1. Zr2TaS6 in C2/m, S migration by the vacancy mechanism, path: the easiest that leads in all three directions: r2SCAN+rVV10 on a learned potential's paths migration barrier in all three directions 2.10 eV